Simulation summary

At the r²SCAN level, PtNi2B3 (C2/m) shows a mean distance from Pt to its 4 nearest neighbours of 2.138 Å and a mean distance from Ni to its 4 nearest neighbours of 2.006 Å.
At the HSE level, TaHfCo4Si4 (Cmmm) shows a calculated band gap of 0.00 eV.